Simulation summary

1. TaNb4N5 [P-6m2]: PET-OMAD-S (machine-learned potential) G_VRH 189.7 GPa, Hill-averaged Young's modulus 470.0 GPa, C11 524.5 GPa, C12 175.1 GPa, C13 157.8 GPa, C33 685.6 GPa
2. Zr3WCo2Si3 [Amm2]: MACE-MPA-0 (machine-learned potential) G_VRH 86.76 GPa, Hill-averaged Young's modulus 226.0 GPa, highest Γ-point phonon frequency of the simulation cell 383.5 cm^-1
3. Ge4S3Se5 [C2]: PET-OMat-S (machine-learned potential) G_VRH 11.99 GPa, Hill-averaged Young's modulus 29.17 GPa
4. TiNiSi2 [Pmmn]: PET-OMat-S (machine-learned potential) G_VRH 61.21 GPa, Hill-averaged Young's modulus 160.1 GPa
5. Li4Zn3CdP4 [P-43m]: PET-OMAD-S+D3(BJ) (machine-learned potential) G_VRH 52.33 GPa, Hill-averaged Young's modulus 127.2 GPa, highest Γ-point phonon frequency of the simulation cell 441.8 cm^-1, mixing energy relative to LiZnP and LiCdP in the F-43m structure 8.535 meV atom⁻¹, polycrystalline Poisson's ratio ν (Hill average) 0.215, isotropic aggregate VP 5.880 km s⁻¹
6. CoNiTi2O6 [R3]: PET-OMat-S (machine-learned potential) (remark: not the ground state) G_VRH 73.69 GPa, Hill-averaged Young's modulus 193.4 GPa, highest Γ-point phonon frequency of the simulation cell 677.4 cm^-1, mixing energy relative to NiTiO3 and CoTiO3 in the R-3 structure 1.320 meV atom⁻¹, polycrystalline Poisson's ratio ν (Hill average) 0.312, isotropic aggregate VP 7.417 km s⁻¹
7. Co3Ir [Pm-3m]: r²SCAN (remark: doubtful) G_VRH 106.6 GPa, Hill-averaged Young's modulus 276.6 GPa, mixing energy relative to Ir and Co in the Fm-3m structure 15.45 meV atom⁻¹, polycrystalline Poisson's ratio ν (Hill average) 0.297, isotropic aggregate VP 5.392 km s⁻¹, aggregate shear-wave velocity VS 2.898 km s⁻¹
8. InGaAl2O6 [Cm]: MACE-MPA-0+D3(BJ) (machine-learned potential) G_VRH 71.74 GPa, Hill-averaged Young's modulus 186.6 GPa, polycrystalline Poisson's ratio ν (Hill average) 0.301, isotropic aggregate VP 7.043 km s⁻¹, aggregate shear-wave velocity VS 3.760 km s⁻¹, Debye temperature (elastic) 563.2 K